Relaxed structures from a DFT study of interstitial Ge near the interface of HfO2/SiO2 on Si0.75Ge0.25(001) strained to Si

They can include metastable forms and reference structures, such as a clean host or a free molecule. Learned potentials proposed many of the starting structures, and made any amorphous part.

A periodic cell (Ge23H4Hf33O130Si100, charge -1, net moment 1 μB), relaxed in r2SCAN:
290
Lattice="10.8885 0 0 0 10.8885 0 1.0626 -0.3853 38.1647" pbc="T T T"
O 8.418 8.089 0.129
Ge 6.095 4.175 0.213
Si 9.547 9.252 0.219
Si 1.665 1.79 0.256
Si 2.01 7.115 0.341
Si 4.158 9.378 0.301
Si 7.26 6.969 0.409
Si 9.176 3.546 0.543
Si 7.556 1.799 0.58
Ge 2.917 0.098 1.508
Si 8.599 0.017 1.614
Si 3.042 5.516 1.631
Si 0.311 8.185 1.552
Ge 5.676 8.174 1.658
Ge 0.168 2.759 1.751
Ge 8.4 5.402 1.767
Si 5.918 2.652 1.988
Si 4.338 1.339 3.029
Ge 1.617 4.201 3.031
Si 9.914 6.793 3.014
Si 1.639 9.55 2.981
Ge 7.11 9.608 2.99
Si 4.415 6.752 3.078
Si 9.872 1.274 3.158
Si 7.159 4.073 3.305
Si 5.702 0.013 4.418
Ge 2.999 2.746 4.406
Si 3.026 8.18 4.364
Ge 8.488 8.156 4.381
Si 0.358 -0.044 4.48
Si 8.56 2.697 4.538
Si 0.296 5.5 4.487
Si 5.754 5.464 4.526
Si 1.67 1.364 5.842
Si 7.084 1.362 5.774
Si 4.36 4.105 5.809
Si 1.675 6.852 5.774
Si 4.388 9.513 5.804
Si 9.836 9.52 5.791
Si 9.888 4.087 5.884
Si 7.126 6.824 5.854
Si 3.058 0.025 7.183
Ge 8.451 -0.005 7.166
Si 0.338 2.723 7.245
Ge 5.709 2.709 7.163
Ge 3.01 5.48 7.189
Si 8.495 5.462 7.205
Ge 0.273 8.14 7.184
Si 5.753 8.176 7.214
Si 4.383 1.362 8.603
Si 9.823 1.363 8.568
Si 1.664 4.105 8.602
Ge 7.08 4.113 8.572
Si 4.408 6.808 8.588
Si 9.812 6.796 8.621
Si 7.103 9.53 8.595
Ge 1.653 9.561 8.565
Si 11.121 -0.011 9.945
Si 3.053 2.782 9.943
Si 5.774 0.022 9.957
Ge 8.435 2.691 9.981
Si 0.292 5.441 9.975
Si 5.715 5.453 9.985
Ge 3.039 8.168 9.984
Si 8.449 8.175 9.974
Si 1.637 1.39 11.162
Si 9.779 4.108 11.309
Si 7.067 6.823 11.318
Si 4.448 9.56 11.31
Si 7.075 1.335 11.427
Si 4.397 4.1 11.404
Si 1.636 6.799 11.357
Si 9.776 9.533 11.388
Ge 3.036 0.099 12.543
Ge 11.126 2.649 12.569
Si 3.045 5.519 12.733
Ge 8.411 5.466 12.723
Si 11.168 8.164 12.718
Si 8.405 -0.036 12.826
Si 5.738 2.716 12.806
Ge 5.749 8.183 12.769
Ge 1.623 4.063 13.915
Si 1.715 9.586 13.903
Si 4.355 1.322 14.123
Si 9.83 1.314 14.091
Si 9.809 6.837 14.12
Si 7.055 4.099 14.191
Si 4.298 6.907 14.206
Ge 7.09 9.515 14.373
Si 0.6 0.161 15.317
Si 2.689 2.486 15.26
Si 10.982 5.197 15.274
Si 8.772 2.962 15.351
Si 3.314 8.757 15.389
Si 5.114 10.402 15.444
Si 5.892 5.75 15.466
Si 8.296 7.824 15.645
O 1.625 1.353 15.78
O 9.886 4.081 15.852
O 7.112 6.737 15.932
H 0.863 5.801 16.383
O 3.086 3.295 16.613
O 8.207 2.187 16.681
O 11.222 10.22 16.718
H 5.36 -0.065 16.854
O 5.136 5.396 16.874
O 2.514 8.627 16.858
O 8.934 8.087 17.143
Si 1.304 9.34 17.696
Si 2.6 3.374 18.149
O 6.478 3.534 18.063
Si 7.866 2.705 18.173
O 10.04 5.901 18.176
O 1.074 3.965 18.269
Si 5.32 4.642 18.279
Si 9.807 7.493 18.378
O 11.247 8.232 18.408
O 9.224 3.46 18.687
O 2.684 1.9 18.783
O 3.834 4.22 18.814
Si 10.504 4.482 18.828
O 1.975 10.254 18.853
O 7.449 1.482 19.122
O 5.949 5.571 19.45
Si 2.052 0.745 19.699
O 9.007 7.734 19.799
O 11.429 1.253 20.047
O 6.636 10.062 20.143
Si 7.506 0.534 20.415
O 10.714 4.736 20.402
O 9.099 0.242 20.62
Si 6.353 5.18 20.971
O 2.9 0.556 21.055
Si 10.367 1.023 21.218
O 7.793 4.52 21.254
Si 9.163 7.985 21.395
Hf 5.955 8.792 21.471
O 5.238 4.153 21.59
O 6.34 6.654 21.672
O 7.033 1.207 21.798
O 3.203 5.75 21.82
O 10.319 8.957 21.773
Hf 9.682 4.458 21.995
O 4.1 8.221 22.028
O 10.002 2.41 22.057
O 9.283 6.573 22.244
O 7.814 8.561 22.211
O 2.802 3.134 22.322
Si 3.841 4.357 22.345
O 1.501 7.689 22.315
O 11.028 0.28 22.501
Si 2.967 7.179 22.526
O 5.353 10.265 22.733
Hf 3.095 1.027 22.962
O 11.25 4.818 23.309
Hf 0.651 9.227 23.299
Hf 7.538 6.631 23.493
O 2.544 9.94 23.453
Hf 6.532 0.845 23.686
O 4.854 1.951 23.731
O 1.542 1.817 23.904
O 3.793 4.593 24.003
O 6.422 5.005 23.969
Hf 10.388 1.533 24.12
O 8.814 4.859 24.11
O 8.362 1.974 24.154
O 3.303 7.202 24.202
O 5.834 7.614 24.193
Hf 1.798 3.829 24.335
Hf 4.391 9.188 24.286
O 11.417 7.82 24.828
Hf 10.38 6.027 24.901
O 8.686 7.449 24.944
O 10.583 10.592 24.888
O 6.167 10.145 25.045
Hf 4.989 5.919 25.137
O 3.658 0.337 25.208
Hf 7.451 3.6 25.162
O 10.941 3.078 25.409
O 1.332 5.475 25.634
O 6.529 1.668 25.691
Hf 4.487 2.196 25.865
O 2.665 3.006 26.055
O 5.536 4.006 26.071
Hf 2.11 7.311 26.181
O 3.662 8.775 26.19
O 6.648 6.27 26.467
O 3.715 6.02 26.665
O 8.548 9.763 26.671
O 9.733 5.99 26.77
Hf 6.764 -0.255 26.91
Hf 8.244 7.582 26.94
O 1.395 0.774 26.997
O 7.942 3.76 27.049
O 1.223 9.118 27.029
Hf 10.463 10.419 26.952
Hf 2.954 10.469 27.071
O 9.856 1.453 27.166
Hf 0.869 2.712 27.309
O 4.637 0.881 27.488
O 6.441 8.806 27.706
Hf 6.45 4.916 28.039
O 1.904 6.911 28.232
O 9.911 7.939 28.179
O 7.208 1.132 28.326
O 10.322 3.913 28.349
Hf 8.816 2.492 28.527
O 2.165 3.789 28.463
O 4.833 3.676 28.576
Hf 3.324 5.461 28.661
O 7.953 6.187 28.701
Hf 9.886 5.846 28.919
O 5.172 6.382 29.009
O 2.69 9.737 29.04
O 10.537 10.332 29.023
Hf 11.648 8.506 29.144
Hf 5.521 1.877 29.31
O 11.696 1.859 29.485
O 7.232 3.477 29.527
Hf 5.728 8.322 29.548
O 5.359 10.485 29.786
O 3.639 1.505 29.995
Hf 2.249 2.951 30.335
O 11.015 6.912 30.261
O 9.18 1.874 30.424
O 2.824 5.096 30.531
O 7.347 8.262 30.529
Hf 3.573 10.374 30.676
Hf 10.788 0.478 30.758
O 9.464 4.664 30.876
O 4.356 8.472 31.026
O 11.66 9.347 31.046
O 5.767 2.458 31.311
Hf 7.841 3.236 31.538
O 1.827 0.829 31.713
O 0.96 3.664 31.803
Si 10.49 4.492 32.108
Si 7.654 8.419 32.111
O 3.396 3.329 32.164
O 6.989 4.929 32.176
Hf 11.102 7.851 32.318
O 2.331 7.169 32.398
O 9.11 7.837 32.364
O 9.776 0.143 32.476
O 7.395 9.949 32.535
Si 4.719 2.519 32.559
Hf 2.437 5.145 32.627
O 7.685 1.717 32.77
O 11.166 5.79 32.78
O 3.073 9.775 32.809
O 4.137 1.021 32.884
O 6.424 7.585 32.877
Si 8.3 0.281 33.141
Si 2.603 0.408 33.105
O 4.667 5.921 33.083
Hf 3.988 7.92 33.103
O 9.646 3.593 33.2
Si 6.319 5.931 33.219
O 5.355 3.238 33.85
O 11.19 8.77 34.064
O 1.748 0.676 34.41
O 2.413 5.174 34.584
O 7.183 5.85 34.597
O 8.086 0.152 34.761
Si 9.888 3.448 34.872
O 3.381 7.592 34.96
O 3.341 2.411 35.236
O 11.403 2.839 35.163
O 9.254 7.524 35.3
O 8.69 2.549 35.417
Si 4.916 2.855 35.382
O 9.607 4.946 35.396
Si 1.828 1.879 35.52
Si 10.754 8.167 35.498
Si 8.479 6.125 35.563
Si 2.405 6.434 35.608
Si 7.675 1.334 35.807
O 6.075 1.743 35.751
O 11.774 6.955 35.792
O 4.886 4.111 36.379
O 10.861 9.198 36.771
O 1.836 1.247 37.008
O 7.867 6.175 37.048
O 2.762 5.936 37.107
H 5.879 9.538 37.248
O 8.024 0.839 37.295
H 10.672 3.574 37.355
Si 4.914 3.762 38.03
O 4.097 7.901 37.986
O 3.952 2.414 38.05

A periodic cell (Ge23H4Hf33O130Si100), relaxed in r2SCAN:
290
Lattice="10.8885 0 0 0 10.8885 0 1.0626 -0.3853 38.1647" pbc="T T T"
Si 1.532 2.034 0.194
O 8.237 8.214 0.152
Si 9.448 9.29 0.228
Si 4.03 9.506 0.282
Si 7.115 7.017 0.422
Si 9.097 3.7 0.52
Si 2.049 7.115 0.507
Si 7.457 1.923 0.563
Ge 5.036 5.018 0.784
Ge 2.852 0.333 1.445
Si 0.22 8.221 1.565
Si 8.524 0.155 1.65
Ge 5.572 8.34 1.661
Si 5.703 2.935 1.777
Ge 10.933 2.886 1.771
Ge 8.296 5.522 1.796
Si 3.089 5.687 2.016
Si 1.546 9.731 2.93
Si 4.288 1.523 2.99
Si 9.804 6.891 3.044
Ge 7.014 9.755 3.002
Ge 1.507 4.302 3.11
Si 9.771 1.415 3.198
Si 6.99 4.205 3.268
Si 4.339 7.107 3.302
Si 5.619 0.186 4.417
Ge 2.922 2.85 4.435
Ge 8.389 8.29 4.393
Si 0.268 0.089 4.489
Si 8.414 2.844 4.527
Si 0.189 5.631 4.532
Si 2.905 8.486 4.478
Si 5.668 5.633 4.573
Si 6.99 1.504 5.801
Si 4.266 4.25 5.825
Si 1.577 7.021 5.791
Si 9.749 9.648 5.802
Si 1.586 1.482 5.87
Si 9.757 4.226 5.895
Si 7.051 6.966 5.899
Si 4.302 9.751 5.879
Ge 8.363 0.126 7.177
Si 0.229 2.851 7.24
Ge 5.617 2.855 7.187
Ge 2.913 5.628 7.196
Si 5.659 8.332 7.229
Ge 11.065 8.279 7.217
Si 2.968 0.203 7.265
Si 8.408 5.603 7.251
Si 9.739 1.484 8.581
Si 1.566 4.239 8.598
Ge 6.995 4.243 8.602
Si 4.322 6.943 8.598
Ge 1.571 9.686 8.599
Si 7.022 9.662 8.613
Si 4.306 1.524 8.656
Si 9.732 6.928 8.658
Si 5.696 0.148 9.98
Si 11.035 0.114 9.967
Ge 8.355 2.81 9.999
Si 2.96 2.933 9.964
Si 5.628 5.586 10.002
Si 11.101 5.563 9.995
Ge 2.959 8.285 10.008
Si 8.364 8.303 9.997
Si 1.56 1.514 11.171
Si 9.707 4.221 11.324
Si 6.99 6.943 11.336
Si 4.38 9.669 11.328
Si 7.003 1.449 11.449
Si 4.314 4.23 11.423
Si 1.562 6.91 11.38
Si 9.695 9.652 11.409
Ge 2.96 0.211 12.54
Ge 11.056 2.761 12.586
Ge 8.337 5.576 12.732
Si 11.09 8.276 12.731
Si 5.658 2.828 12.812
Si 2.968 5.632 12.76
Ge 5.682 8.293 12.797
Si 8.329 0.074 12.851
Ge 1.559 4.16 13.94
Si 1.654 9.687 13.902
Si 4.287 1.415 14.12
Si 9.776 1.409 14.102
Si 9.742 6.935 14.129
Si 6.995 4.192 14.194
Si 4.242 6.994 14.227
Ge 7.03 9.618 14.407
Si 0.543 0.247 15.332
Si 2.631 2.569 15.267
Si 10.913 5.293 15.288
Si 8.712 3.05 15.354
Si 3.255 8.839 15.379
Si 5.838 5.825 15.484
Si 5.042 10.501 15.454
Si 8.238 7.909 15.668
O 1.562 1.444 15.795
O 9.812 4.179 15.858
O 7.042 6.833 15.937
H 0.794 5.905 16.392
O 3.073 3.359 16.615
O 8.15 2.249 16.667
O 11.169 10.286 16.722
O 2.44 8.662 16.826
H 5.267 0.051 16.863
O 5.126 5.424 16.897
O 8.886 8.124 17.168
Si 1.251 9.385 17.682
O 6.429 3.523 18.112
Si 7.837 2.72 18.181
Si 2.58 3.415 18.151
O 1.046 3.989 18.244
O 10.018 5.93 18.189
Si 5.297 4.662 18.3
Si 9.772 7.52 18.389
O 11.2 8.282 18.408
O 9.198 3.484 18.676
O 2.682 1.935 18.77
O 3.803 4.264 18.83
Si 10.481 4.501 18.82
O 1.968 10.283 18.82
O 7.473 1.464 19.111
O 5.95 5.584 19.465
Si 2.066 0.764 19.674
O 8.981 7.733 19.818
O 0.559 1.264 20.045
O 6.67 10.027 20.13
Si 7.535 0.504 20.396
O 10.719 4.726 20.394
O 9.129 0.208 20.601
O 2.933 0.537 21.015
Si 6.384 5.147 20.966
Si 10.392 0.989 21.21
O 7.823 4.479 21.233
Si 9.174 7.951 21.413
Hf 5.994 8.745 21.449
O 5.278 4.104 21.575
O 6.383 6.61 21.691
O 7.065 1.166 21.787
O 3.24 5.696 21.815
O 10.345 8.905 21.785
Hf 9.705 4.414 21.989
O 10.028 2.367 22.063
O 4.151 8.161 22.059
O 9.3 6.531 22.248
O 7.832 8.533 22.237
O 2.841 3.081 22.308
Si 3.881 4.302 22.33
O 1.543 7.635 22.308
O 11.062 0.23 22.479
Si 3.005 7.118 22.531
O 5.384 10.209 22.719
Hf 3.137 0.961 22.924
O 11.292 4.763 23.298
Hf 0.694 9.171 23.293
O 2.587 9.89 23.431
Hf 7.567 6.572 23.507
Hf 6.577 0.774 23.669
O 4.888 1.875 23.719
O 1.593 1.748 23.887
O 3.838 4.527 23.992
O 6.463 4.932 23.965
Hf 10.434 1.468 24.104
O 8.856 4.795 24.105
O 8.409 1.898 24.15
O 3.336 7.131 24.207
O 5.869 7.535 24.227
Hf 1.844 3.762 24.31
Hf 4.433 9.119 24.277
O 11.47 7.757 24.827
Hf 10.433 5.962 24.887
O 8.743 7.381 24.945
O 10.647 10.526 24.877
O 6.234 10.06 25.022
Hf 7.498 3.525 25.149
Hf 5.03 5.836 25.139
O 3.717 0.237 25.216
O 10.994 3.008 25.393
O 1.382 5.401 25.624
O 6.57 1.587 25.674
Hf 4.53 2.108 25.836
O 2.713 2.933 26.036
O 5.585 3.92 26.069
Hf 2.16 7.229 26.178
O 3.72 8.688 26.192
O 6.715 6.174 26.462
O 3.766 5.934 26.678
O 8.627 9.673 26.664
O 9.792 5.905 26.763
Hf 8.312 7.488 26.935
Hf 10.54 10.339 26.934
Hf 6.839 10.53 26.881
O 1.469 0.69 26.997
O 8.002 3.666 27.037
O 1.284 9.029 27.04
O 9.933 1.37 27.148
Hf 3.023 10.375 27.081
Hf 0.934 2.632 27.276
O 4.696 0.799 27.477
O 6.533 8.701 27.698
Hf 6.512 4.825 28.026
O 1.952 6.813 28.242
O 9.97 7.83 28.203
O 7.282 1.037 28.29
O 10.388 3.82 28.333
Hf 8.885 2.403 28.503
O 2.225 3.7 28.459
O 4.889 3.592 28.575
Hf 3.381 5.377 28.666
O 8.011 6.09 28.704
Hf 9.948 5.75 28.913
O 5.235 6.291 29.014
O 10.601 10.232 29.013
O 2.746 9.632 29.062
Hf 5.587 1.785 29.236
Hf 0.811 8.403 29.152
O 0.862 1.757 29.483
O 7.3 3.38 29.506
Hf 5.853 8.208 29.545
O 5.443 10.346 29.741
O 3.715 1.388 29.98
Hf 2.315 2.83 30.304
O 11.079 6.796 30.284
O 9.236 1.759 30.41
O 7.471 8.152 30.548
O 2.894 4.985 30.552
Hf 10.843 0.366 30.742
Hf 3.685 10.257 30.665
O 9.542 4.549 30.857
O 4.485 8.358 31.044
O 11.682 9.22 31.064
O 5.861 2.278 31.237
Hf 7.912 3.104 31.511
O 1.876 0.677 31.688
O 1.041 3.529 31.801
O 3.468 3.173 32.14
Si 10.57 4.368 32.08
Si 7.747 8.305 32.132
O 7.084 4.794 32.19
Hf 11.191 7.712 32.331
Si 4.78 2.31 32.441
O 2.446 7.01 32.412
O 9.854 0.02 32.49
O 9.202 7.743 32.451
Hf 2.523 4.997 32.627
O 7.46 9.827 32.568
O 4.186 0.818 32.777
O 7.762 1.596 32.765
O 11.261 5.646 32.782
O 3.109 9.593 32.808
O 6.507 7.456 32.874
Si 2.638 0.226 33.066
Si 8.378 0.165 33.14
O 4.776 5.767 33.111
Hf 4.109 7.777 33.071
O 9.705 3.474 33.163
Si 6.431 5.805 33.232
O 5.474 2.972 33.718
O 11.437 8.487 34.147
O 1.794 0.512 34.379
O 2.49 5.065 34.635
O 7.334 5.765 34.594
O 8.165 0.058 34.771
Si 9.95 3.333 34.82
O 3.602 7.442 35.002
O 11.458 2.71 35.092
O 3.413 2.209 35.175
Si 4.984 2.674 35.225
O 8.716 2.495 35.395
O 9.737 4.823 35.38
O 9.488 7.348 35.399
Si 1.864 1.739 35.453
Si 8.616 5.998 35.592
Si 2.636 6.309 35.644
Si 10.974 7.999 35.609
Si 7.73 1.257 35.771
O 6.121 1.64 35.763
O 4.951 4.085 35.983
O 1.2 6.896 36.121
O 10.923 9.128 36.8
O 1.795 1.189 36.97
O 7.979 6.018 37.066
O 3.216 5.678 37.179
H 5.712 9.575 37.173
O 8.052 0.862 37.29
H 10.677 3.7 37.352
Si 4.358 4.274 37.493
O 3.423 2.978 37.833
O 3.976 7.964 38.044

A periodic cell (Ge23H4Hf33O130Si100), relaxed in r2SCAN:
290
Lattice="10.8885 0 0 0 10.8885 0 1.0626 -0.3853 38.1647" pbc="T T T"
O 8.44 8.124 0.125
Si 9.582 9.278 0.201
Si 1.639 1.804 0.259
Ge 6.093 4.103 0.318
Si 2.023 7.115 0.317
Si 4.149 9.402 0.289
Si 7.269 7.039 0.388
Si 9.185 3.563 0.533
Si 7.603 1.769 0.577
Ge 2.887 0.097 1.504
Si 0.318 8.175 1.538
Si 8.627 0.008 1.642
Si 3.052 5.539 1.645
Ge 8.371 5.414 1.735
Ge 5.675 8.212 1.653
Ge 0.159 2.776 1.77
Si 5.934 2.544 2.024
Ge 1.632 4.202 3.035
Si 9.895 6.797 2.998
Si 1.636 9.534 2.981
Ge 7.117 9.612 3.006
Si 4.302 1.297 3.055
Si 4.438 6.77 3.084
Si 9.887 1.278 3.178
Si 7.164 4.054 3.289
Si 5.697 -0.001 4.438
Ge 2.998 2.742 4.419
Si 3.029 8.176 4.37
Ge 8.489 8.153 4.388
Si 8.555 2.689 4.546
Si 5.758 5.448 4.519
Si 0.287 5.499 4.473
Si 0.366 10.831 4.488
Si 7.075 1.359 5.784
Si 4.361 4.102 5.813
Si 1.665 6.851 5.769
Si 4.386 9.499 5.819
Si 9.836 9.517 5.799
Si 1.672 1.353 5.851
Si 9.887 4.086 5.882
Si 7.13 6.808 5.852
Si 3.059 0.017 7.193
Ge 8.447 -0.01 7.17
Si 0.333 2.714 7.244
Ge 5.706 2.708 7.173
Ge 2.999 5.476 7.185
Si 8.498 5.456 7.21
Ge 0.273 8.139 7.19
Si 5.753 8.158 7.215
Si 4.383 1.356 8.61
Si 9.82 1.356 8.571
Si 1.661 4.097 8.601
Ge 7.083 4.107 8.578
Si 4.401 6.798 8.589
Si 9.814 6.79 8.625
Si 7.102 9.518 8.594
Ge 1.653 9.555 8.573
Si 11.119 -0.017 9.948
Si 3.05 2.775 9.945
Si 5.775 0.011 9.957
Ge 8.434 2.683 9.986
Si 0.291 5.433 9.976
Si 5.713 5.446 9.986
Ge 3.039 8.16 9.988
Si 8.449 8.168 9.976
Si 1.634 1.383 11.165
Si 9.778 4.102 11.311
Si 7.064 6.816 11.319
Si 4.448 9.553 11.312
Si 7.074 1.325 11.429
Si 4.396 4.092 11.405
Si 1.636 6.79 11.358
Si 9.775 9.525 11.39
Ge 3.035 0.092 12.543
Ge 11.124 2.642 12.571
Si 3.045 5.512 12.733
Ge 8.407 5.458 12.724
Si 11.167 8.156 12.718
Si 8.404 -0.044 12.827
Si 5.736 2.707 12.806
Ge 5.749 8.177 12.77
Ge 1.623 4.057 13.913
Si 1.714 9.579 13.901
Si 4.354 1.315 14.123
Si 9.829 1.306 14.09
Si 9.808 6.83 14.117
Si 7.052 4.09 14.193
Si 4.296 6.902 14.205
Ge 7.09 9.508 14.375
Si 0.599 0.152 15.316
Si 2.689 2.481 15.259
Si 10.981 5.191 15.273
Si 8.771 2.952 15.352
Si 3.312 8.75 15.39
Si 5.113 10.395 15.443
Si 5.888 5.744 15.466
Si 8.297 7.817 15.645
O 1.625 1.346 15.769
O 9.885 4.073 15.84
O 7.113 6.729 15.919
H 0.865 5.797 16.377
O 3.084 3.295 16.606
O 8.211 2.174 16.679
O 11.222 10.211 16.713
H 5.363 -0.07 16.852
O 5.127 5.401 16.87
O 2.512 8.62 16.853
O 8.934 8.081 17.139
Si 1.302 9.333 17.697
O 6.486 3.544 18.032
Si 2.6 3.37 18.146
Si 7.865 2.704 18.169
O 10.04 5.894 18.163
O 1.075 3.963 18.262
Si 5.321 4.64 18.274
Si 9.806 7.485 18.377
O 11.246 8.224 18.403
O 9.227 3.455 18.678
O 2.685 1.892 18.767
O 3.837 4.211 18.808
Si 10.505 4.478 18.825
O 1.974 10.249 18.849
O 7.431 1.493 19.123
O 5.951 5.566 19.445
Si 2.053 0.743 19.693
O 9.005 7.725 19.795
O 11.431 1.255 20.039
O 6.636 10.062 20.135
Si 7.504 0.535 20.41
O 10.713 4.738 20.396
O 9.1 0.247 20.601
O 2.902 0.556 21.048
Si 6.351 5.179 20.967
Si 10.366 1.024 21.208
O 7.793 4.521 21.25
Si 9.162 7.983 21.391
Hf 5.954 8.793 21.464
O 5.238 4.151 21.586
O 6.337 6.653 21.667
O 7.038 1.203 21.797
O 3.204 5.75 21.816
O 10.318 8.958 21.762
O 9.999 2.41 22.048
Hf 9.681 4.458 21.99
O 4.101 8.222 22.033
O 9.283 6.574 22.243
O 7.812 8.56 22.204
O 2.801 3.135 22.316
Si 3.84 4.356 22.341
O 1.5 7.689 22.308
O 11.025 0.28 22.491
Si 2.965 7.178 22.523
O 5.354 10.264 22.728
Hf 3.092 1.028 22.955
O 11.247 4.82 23.304
Hf 0.65 9.228 23.29
O 2.542 9.942 23.447
Hf 7.535 6.63 23.487
Hf 6.531 0.844 23.682
O 4.853 1.95 23.726
O 1.54 1.818 23.898
O 3.792 4.589 24
O 6.42 5.004 23.969
Hf 10.385 1.535 24.107
O 8.812 4.859 24.106
O 8.36 1.977 24.151
O 3.299 7.198 24.2
O 5.831 7.611 24.192
Hf 1.796 3.831 24.328
Hf 4.39 9.185 24.277
O 11.414 7.822 24.822
Hf 10.378 6.029 24.893
O 8.681 7.45 24.938
O 10.582 10.597 24.882
O 6.162 10.144 25.043
Hf 4.985 5.919 25.134
O 3.653 0.34 25.205
Hf 7.451 3.601 25.159
O 10.938 3.079 25.403
O 1.327 5.476 25.63
O 6.526 1.669 25.689
Hf 4.484 2.2 25.857
O 2.661 3.009 26.052
O 5.535 4.008 26.075
Hf 2.105 7.314 26.172
O 3.658 8.776 26.183
O 6.643 6.273 26.468
O 3.71 6.022 26.665
O 8.547 9.765 26.665
O 9.729 5.992 26.765
Hf 6.765 -0.253 26.903
Hf 8.241 7.584 26.931
Hf 10.462 10.424 26.941
O 1.392 0.779 26.999
O 1.219 9.122 27.023
O 7.939 3.76 27.05
Hf 2.954 10.473 27.058
O 9.855 1.457 27.166
Hf 0.866 2.717 27.297
O 4.629 0.891 27.488
O 6.442 8.809 27.706
Hf 6.445 4.919 28.035
O 1.892 6.909 28.227
O 9.91 7.939 28.174
O 7.203 1.133 28.326
O 10.319 3.914 28.351
Hf 8.811 2.495 28.521
O 2.161 3.79 28.463
O 4.828 3.681 28.584
Hf 3.319 5.465 28.653
O 7.951 6.186 28.702
Hf 9.884 5.851 28.906
O 5.166 6.388 29.009
O 2.689 9.731 29.03
O 10.535 10.334 29.019
Hf 11.646 8.51 29.132
Hf 5.516 1.879 29.303
O 11.696 1.862 29.492
O 7.226 3.477 29.528
Hf 5.729 8.325 29.543
O 5.349 10.482 29.783
O 3.639 1.505 30.008
Hf 2.25 2.954 30.331
O 11.005 6.921 30.265
O 9.174 1.874 30.425
O 2.818 5.103 30.531
O 7.347 8.269 30.532
Hf 10.789 0.482 30.747
Hf 3.561 10.368 30.664
O 9.46 4.661 30.884
O 4.356 8.472 31.031
O 11.673 9.352 31.04
O 5.772 2.454 31.317
Hf 7.838 3.239 31.526
O 1.83 0.833 31.719
O 0.963 3.668 31.807
Si 10.491 4.496 32.107
Si 7.653 8.429 32.111
O 3.401 3.339 32.168
O 6.997 4.93 32.193
Hf 11.1 7.853 32.296
O 2.331 7.175 32.398
O 9.108 7.85 32.379
O 9.784 0.143 32.477
O 7.392 9.959 32.544
Si 4.721 2.524 32.558
Hf 2.434 5.152 32.613
O 7.696 1.732 32.789
O 11.164 5.796 32.78
O 3.081 9.783 32.817
O 4.139 1.038 32.92
O 6.428 7.593 32.884
Si 8.309 0.289 33.131
Si 2.608 0.415 33.105
O 4.671 5.926 33.092
Hf 3.989 7.927 33.091
O 9.657 3.601 33.214
Si 6.322 5.941 33.221
O 5.359 3.243 33.856
O 11.201 8.755 34.062
O 1.76 0.693 34.418
O 2.404 5.177 34.582
O 7.182 5.862 34.612
O 8.106 0.161 34.763
Si 9.894 3.466 34.872
O 3.382 7.599 34.962
O 11.402 2.851 35.182
O 3.348 2.433 35.279
O 9.257 7.536 35.339
O 8.691 2.581 35.45
Si 4.924 2.864 35.378
O 9.611 4.96 35.415
Si 1.829 1.893 35.52
Si 10.767 8.17 35.495
Si 8.479 6.134 35.567
Si 2.41 6.438 35.596
Si 7.69 1.343 35.789
O 6.093 1.772 35.786
O 11.785 6.966 35.835
O 4.929 4.11 36.401
O 10.876 9.226 36.761
O 1.824 1.262 37.016
O 2.79 5.922 37.096
O 7.863 6.162 37.066
H 5.874 9.569 37.243
O 8.02 0.879 37.299
H 10.689 3.566 37.344
Si 4.891 3.77 38.034
O 4.107 7.906 37.977
O 3.931 2.436 38.084
